When an H atom (neighbours Zn at 1.61 Å (which has 3 O), Zn at 1.74 Å (4 O), Zn at 1.88 Å (4 O); nearest O at 2.17 and 2.47 Å) at interstitial H (charge 0; as H on metal; nearest metals Zn at 1.6 Å, Zn at 1.7 Å, Zn at 1.9 Å, Zn at 3.2 Å and Zn at 3.2 Å) in In-Ga-Zn oxide (amorphous, 2:1:3 metal atomic ratio) is calculated with HSE06 on r²SCAN geometries (remark: a learned potential made the glass; the structure isn't a minimum in HSE06; this form is never the stable one in HSE06), the ¹H Fermi contact hyperfine coupling is 563 MHz, the ¹H HFCC (smallest-magnitude principal component) is 561 MHz, the ¹H hyperfine coupling tensor principal component (intermediate in magnitude) is 562 MHz and the largest-magnitude principal value of the ¹H hyperfine tensor is 567 MHz. When gaseous FeI2(CO)3 (name: tricarbonyldiiodoiron) is calculated with ωB97X-D3(BJ) (remark: a ground state's spin is unsure), the zero-point energy correction is 0.702 eV. We ran r²SCAN on PBEsol geometries on random vacancies on the Ti sublattice of TiSi2 (Fddd) (defect-to-lattice-site ratio 2.9:100, corresponding to 9% of the titanium positions) and found that its DOS at EF is 0.35 states/(eV atom). We ran HSE06 ΔSCF on r²SCAN+rVV10 geometries on a C atom (bonded to 3 H and Al; one of 2 alike) of intact adsorbed AlMe2(OiPr) on α-quartz SiO2(0001) with 9.7 geminal silanols per nm² (coverage 0.70 per nm²) (remark: its lab check passed, but had no case like this) and found that its C 1s XPS peak position on a binding-energy scale zeroed at the adsorbate-free surface's vacuum level and calibrated with one measured line is 288.60 eV. We ran ωB97X-D3(BJ) on gaseous Ni(CO)3(SMe2)⁺ (doublet, cation of: tricarbonyl(dimethyl sulfide)nickel) and found that its center-to-ligand d_min(Ni–C) is 1.947 Å, its longest Ni–C distance from the central atom to a ligand is 1.974 Å, its distance between Ni and S is 2.285 Å, its θ_min(C–Ni–C) is 101 °, its widest angle at nickel between two Ni–C bonds is 121 ° and its smallest ∠(C–Ni–S) is 103 °. When the gas-phase reaction e + IrI2 → IrI + I⁺ + 2e is calculated with CCSD(T)//ωB97X-D3(BJ) (remark: not checked against measurements; includes a large, rough spin-orbit shift), the thermodynamic threshold energy at 0 K is 13.02 eV. We ran ωB97M-V//ωB97X-D3(BJ) on the gas-phase dissociation SnF2Br2⁻ → SnFBr2 + F⁻ (remark: not checked against measurements) and found that its reaction energy for dissociation at 0 K is 3.86 eV. When a bilayer of WSSe (Se-W-S from the bottom) on MoSSe (S-Mo-Se from the bottom) in AbA BcB stacking (sites lettered from the bottom, anions in capitals, strained to a common lattice) is calculated with DFT-LDA (remark: not checked against measurements), the calculated electronic band gap is 1.30 eV. We ran HSE on polar orthorhombic (Pca21) HfO2 with Sc on 3.12% of the cation sites and Ta on 3.12% of the cation sites (unstressed, disorder represented by a single Hf30ScTaO64 quasirandom cell) (remark: not checked against measurements) and found that its lattice parameter a is 5.241 Å, its b is 5.028 Å and its c-axis lattice constant is 5.057 Å. We ran r²SCAN+rVV10//rev-vdW-DF2 on a PdAl(100) slab (P213) (outer planes as cut: AlPd/AlPd/Pd/Al at depths of 0.0/1.0/2.4/2.5 Å) (remark: not checked against measurements) and found that its surface energy is 1.77 J/m^2. When MgGa2 (P63/mmc) (r2SCAN structure) is calculated with r²SCAN + Boltzmann transport with a constant mean free path (remark: this method missed its lab check), the effective carrier density derived from the magnitude of the averaged Hall coefficient at 295 K is 1.37 ×10²² cm⁻³ and the μH/λ at 295 K (mean free path λ in nm) is 2.63 cm²/Vs. When Ca/O co-substituted wurtzite Al0.75Sc0.25N (4.17% of cation sites Ca, 4.17% of anion sites O) (unstressed, disorder represented by a single Al34Sc12Ca2N46O2 quasirandom cell) is calculated with GGA-PBEsol (remark: the same calculation in r2SCAN+rVV10 missed its lab check), the ε∞ perpendicular to c is 5.20 and the high-frequency dielectric constant parallel to the c axis is 5.46. When a C atom (in CO; bonded to O, and to 2 Ru and Al of the surface) of reacted Cr(CO)6 (split into C5CrO5 (on Al and Ru) and CO (on Al and Ru)) on RuAl(110) (clean surface) (at a coverage of 1.00/nm²) is calculated with PBEsol ΔSCF on r²SCAN+rVV10 geometries (remark: not checked against measurements; other products may be lower), the XPS chemical shift of C 1s vs. C bonded to O and Cr in the free Cr(CO)6 molecule, corrected by adding the adsorbate-free surface's work function is -3.16 eV. When one HF molecule in hydrogenated amorphous silicon carbonitride (SiCN:H) with 21% H (modelled as Si46N32C26H28) (at one cell's bottleneck, in a ring of 10 Si, 4 C and 6 N atoms, centred 2.23 Å from the nearest atom of the undisturbed glass, closest contact H to H 2.03 Å) is calculated with rev-vdW-DF2 on r²SCAN+rVV10 geometries (remark: not checked against measurements; the glass is a bond-switching model; for the intact gas, which may also react with the glass), the Ea for permeation (highest transition state on the easiest route through the glass vs. the free gas) is -0.25 eV and the activation energy for diffusion, from the most stable site to the top of the easiest path through the glass is 0.64 eV. We ran RPBE on Ru_4 cluster on the clean distorted cubic TaN(100) surface (lowest-energy isomer identified, without surface reaction) (remark: the same calculation in r2SCAN+rVV10 missed its lab check; a soft, vacancy-free slab, unlike the real crystal) and found that its energy per atom above the bulk-metal reference is 1.44 eV and its average binding energy per atom of the supported cluster, free-atom reference (positive = bound) is 4.54 eV. We ran LAK on r²SCAN geometries on a Zn atom (bonded to 4 O; 2.42 Å from the defect) at interstitial H (charge -1; as H on metal; nearest metals Ga at 1.6 Å, Ga at 2.4 Å, Zn at 2.4 Å, Zn at 2.9 Å and In at 3.2 Å) in In-Ga-Zn oxide (amorphous, 5:1:6 metal atomic ratio) (remark: such values missed their lab check; a learned potential made the glass; usually not the lowest form at this charge) and found that its ⁶⁷Zn NQCC (C_Q) is 10.6 MHz.